First-principles data

Q: What does PBEsol give for YAuSO [Cm] (remark: doubtful: the cell and its end members may not have kept one structure)?
A: The enthalpy of mixing ΔH_mix from the R3̄m end members YAuO₂ and YAuS₂ is 22.31 meV atom⁻¹.